DFT-PBEsol predicts that the (101̄0) surface plane of Ir₂LaMgGe₂ (P3̄m1, no. 164) (7.5 Å film) has a work function of 4.7 eV.